* Ti$_{2}$N$_{2}$O(010) surface (Cmc2$_{1}$), 6.1 Å thin film: PW91 electron affinity (EA) 2.40 eV